Computed values

| compound | space group | case | functional | result |
|---|---|---|---|---|
| bismuth magnesium sulfide (Bi2MgS4) | C2/m | at T = 300 K | r²SCAN | median speed (heat carriers along the worst direction) 0.83 km/s; median lifetime (heat carriers along the worst direction) 15 ps |
| Ca1 Ge2 O7 V1 | C2 | - | r2SCAN+U and HSE06 | static dielectric constant 16 |